Simulation summary

Experimentally, PbTe (Fm-3m) has a density of 8.24 g/cm³ (rock-salt) and a = 6.454 Å (fcc, 298 K). Calculations on rock-salt PbTe [Fm-3m] with DFT-PBE yield a ρ$_{calc}$ of 7.846 g/cm^3, a nearest-neighbor distance averaged over all atoms of 3.284 Å, a lattice parameter a of 6.569 Å and a mean distance between the tellurium site and the 6 closest atoms of 3.284 Å.
With DFT-PBE, we obtain for PbGeO$_2$ [Cmc2$_1$] a ρ$_{calc}$ of 7.414 g/cm^3, a nearest-neighbor distance averaged over all atoms of 1.990 Å, a lattice parameter a of 4.956 Å, a unit-cell edge length b of 5.132 Å, a c of 10.98 Å and a mean distance between the lead site and the 5 closest atoms of 2.559 Å.
With DFT-PBEsol, we obtain for TaSi$_3$C$_2$Ge$_2$ [Cm] a ρ$_{calc}$ of 6.459 g/cm^3, a nearest-neighbor distance averaged over all atoms of 2.059 Å, a lattice parameter a of 9.901 Å, a unit-cell edge length b of 3.001 Å, a c of 7.693 Å and a β angle of the conventional unit cell of 102.2 deg.
Calculations on ordered Zr$_{0.25}$Ti$_{0.75}$O$_2$ [P3m1] with DFT-PBE yield a ρ$_{calc}$ of 1.917 g/cm^3, a nearest-neighbor distance averaged over all atoms of 1.826 Å, a lattice parameter a of 6.050 Å, a c of 9.917 Å and a mean distance between the titanium site and the 4 closest atoms of 1.822 Å.